compound	space group	system	method	remark	result
ZrO₂ (polar orthorhombic, Pca2_1) co-doped with La on 3.12% and Sc on 3.12% of cation sites, with charge-compensating vacancies on 1.56% of the O sublattice	-	0 GPa, Zr₃₀LaScO₆₃ quasirandom supercell, single configuration, single domain, 1-axis on the long axis, 3-axis on the polarization vector as defined from cubic fluorite	LDA	not checked against measurements	stiffness matrix element C11 382 GPa; stiffness matrix element C22 367 GPa; stiffness matrix element C33 359 GPa; stiffness matrix element C23 123 GPa; stiffness matrix element C13 125 GPa; stiffness matrix element C12 157 GPa
bare InP film surface, (110) orientation	-	reaction ZnEt2 → ZnEt* + Et* (dissociative adsorption), periodic surface cell, 1.47 nm²	RPBE//r²SCAN+rVV10	r2SCAN+rVV10 missed its lab check on barriers	barrier height referenced to the adsorbed state 0.11 eV; ΔE_TS with reactants at infinite separation as reference 0.47 eV; reverse barrier 0.78 eV; max(E_j − E_i) over all states i and later states j of the reaction path 0.47 eV
hydroxylated β-Ga2O3(010), with 5.8 terminal OH and 5.8 bridging OH per nm²	-	surface Ga atom (bonded to 5 O, and to O of the adsorbate; 1.7 Å below the adsorbate-free surface's top heavy atom) beside reacted HCOOH (split into CHO2 (on Ga) and H (on O)), coverage 0.73 per nm²	r²SCAN on r²SCAN+rVV10 geometries	other products may be lower	ground-state partial charge on Ga from Bader analysis 2.01 e; Bader charge on Ga in the core-hole state, including the charge of the hole 2.42 e
In-Ga-Zn oxide (amorphous, 5:1:3 metal atomic ratio)	-	O atom (neighbours In at 2.07 Å (which has 5 O), In at 2.10 Å (5 O), In at 2.18 Å (5 O), In at 2.46 Å (6 O)), defect-free, melt-quenched sample 5, broadened by 1 eV, energy scale aligned to the experimental peak of ZnO	LAK with a full core hole on r²SCAN geometries	not checked against measurements; a learned potential made the glass	O K-edge XAS peak cross-section (1st of 2 peaks) 0.92 Mb; σ_abs at O K-edge peak 2 of 2 1.08 Mb
cubic Mo₃Al	Pm-3n	solute Zn atoms, chemical potentials bounded by the elemental phases or spontaneous vacancy formation, competing compounds not considered	PBEsol on r²SCAN geometries	the same calculation in r2SCAN missed its lab check; this route is in doubt	activation energy for Mo-vacancy-mediated diffusion at equilibrium under Mo-rich conditions, referenced to the most stable site 7.59 eV; activation energy for Mo-vacancy-mediated diffusion at equilibrium under Al-rich conditions, referenced to the most stable site 6.00 eV
reaction Ir(EtCp)(chd)* → Ir(cyclo[C(CH2CH2)CHCHCHCH])(chd)* + H* on Ir(100)	-	chd: 1,3-cyclohexadiene	rev-vdW-DF2	this method missed its lab check; an adsorbed state has a lower form, perhaps behind a barrier	forward barrier E_a,fwd, referenced to the adsorbed reactant 0.59 eV
a shorted capacitor of polar (Pca21) Hf0.5Zr0.5O2 (001) between O-ended IrO2(100) electrodes	-	8 cation planes thick, ordered alloy, rutile IrO2 strained to fit the film, abrupt single-domain model, polarization counted from cubic fluorite, with 1 O removed for each outermost cation at its top interface, polarized toward the top interface	spin-polarized r²SCAN+rVV10 on geometries relaxed without spin	the same calculation in HSE06 missed its lab check; some inner layers became tetragonal or distorted; an electrode reconstructed	electron injection barrier at the electrode from which the polarization points away 3.60 eV; n-type SBH (polarization into the interface) 1.66 eV; hole barrier height for polarization directed away from the interface 1.01 eV; hole barrier height for polarization directed toward the interface 2.95 eV
cubic Ni₃Si	Pm-3m	interstitial Co diffusion	RPBE on r²SCAN geometries	not checked against measurements	activation energy for migration within the (010) plane 0.25 eV; activation energy for migration in three dimensions 1.34 eV; dissolution energy of Co at the rate-limiting saddle point (reference: bulk cobalt) 3.75 eV